Calculated properties

compound  symmetry  functional  volume [Å³/atom]
BaSrCa₂Au₄Zn₄  C2/m  PET-MAD-S 1.6 (machine-learned potential)  24.2